r2SCAN+U gives Sr2Mn3(HPO4)2(PO4)2 (space group P21/c) a Néel temperature T<sub>N</sub> of 6.5 K, a mean-field critical temperature of 14 K, a Curie–Weiss θ of -6.7 K, a total magnon bandwidth W<sub>mag</sub> of 2.0 meV and a spin-wave velocity along the fastest direction of 0.53 km/s.

r2SCAN+U gives Li<sub>2</sub>Mn<sub>3</sub>GaO<sub>8</sub> (space group C2/m, No. 12) a Néel temperature T<sub>N</sub> of 84 K, a mean-field critical temperature of 153 K, a Curie–Weiss θ of 140 K, a total magnon bandwidth W<sub>mag</sub> of 37 meV, a spin-wave velocity along the fastest direction of 1.9 km/s and a minimum magnon velocity v<sub>min</sub> of 0.79 km/s.

As measured, CsFeF4 (α) has a Néel temperature of 160 K (magnetic susceptibility) and a Curie-Weiss temperature of -390 K (high-temperature fit). r2SCAN+U predicts that CsFeF<sub>4</sub> (space group Pmma, No. 51) has a Néel temperature T<sub>N</sub> of 183 K, a mean-field critical temperature of 383 K, a Curie–Weiss θ of -393 K, a total magnon bandwidth W<sub>mag</sub> of 39 meV, a spin-wave velocity along the fastest direction of 17 km/s and a minimum magnon velocity v<sub>min</sub> of 2.8 km/s.

r2SCAN+U+rVV10 gives CsTlWCl<sub>6</sub> (space group P312, No. 149) a Néel temperature T<sub>N</sub> of 3.5 K, a mean-field critical temperature of 4.6 K, a Curie–Weiss θ of 2.1 K, a total magnon bandwidth W<sub>mag</sub> of 1.6 meV, a spin-wave velocity along the fastest direction of 0.44 km/s and a minimum magnon velocity v<sub>min</sub> of 0.32 km/s.